Pt7Ni (P2/m), -2% biaxial strain in the (001) plane / MEAM (force field) / volume 14.4 Å³/atom
orthorhombic ordered W0.75Mo0.25O2 (Imm2, orthorhombic) / rev-vdW-DF2 / volume 11.6 Å³/atom
monoclinic InGa5P6 (Cm, monoclinic), +1.5% biaxial strain in the (001) plane / GFN1-xTB (tight binding) / volume 23.3 Å³/atom
monoclinic Mn3FeSi2O8 (P2_1, monoclinic) / PBE+U / volume 11.9 Å³/atom
AlB3N4 (Pmm2), at 3 GPa / GFN1-xTB (tight binding) / volume 9.9 Å³/atom
trigonal PtIrAl (P3m1, trigonal) / PBEsol / volume 14.2 Å³/atom
trigonal ordered Mg0.375Zn0.625O (P3m1, trigonal), P3m1 order with 38% unlike pairs / SevenNet-l3i5 (machine-learned potential) / volume 12.3 Å³/atom
rhombohedral GeSi2N4 (R3m, rhombohedral), +3% uniaxial strain along [0001] / GFN1-xTB (tight binding) / volume 9.6 Å³/atom